Crystal & Functional & Specific GB resistivity γ [fΩ m²] \\
\hline
a (10-12) grain boundary in Ru with C in hole 1 and its roomy atom taken out, in a 2-fold cell & LDA (SIESTA, unrelaxed, basis: double-ζ polarised, mesh ang: 28, reach ang: 12, transmission mesh ang: 130) & 0.6301 \\
(21-30) grain-boundary interface in ruthenium & LDA (SIESTA, unrelaxed, basis: double-ζ polarised, transmission mesh ang: 130) & 0.57 \\
a Σ3 twist (110) grain boundary in Mo with S for its tight atom & LDA (CP2K, on a learned potential's structure) & 0.9884 \\
Σ3(111) GB in Cu with a vacancy at its large-volume site, in a 2× supercell & r2SCAN (CP2K, on a learned potential's structure) & 0.2309 \\